Computed values

Task: estimate the r2SCAN result for BiInMn2O6 (R3).
Answer: largest spin moment on one atom 3.994 μB

Q: What does vdW-DF2 give for kapellasite (H₆Cu₃ZnO₆Cl₂)?
A: The largest spin moment on one atom is 0.623 μB.

Q: What does HSE06 give for FrK₂NbO₄ (I4̄2m)?
A: The calculated band gap is 5.09 eV.

Task: estimate the HISS result for a (11-20) film of FrCrSe2 (about 8 Å thick (on the ordered crystal's own axes), with Cs for the outermost Fr).
Answer: net magnetic moment 0.75 μB per atom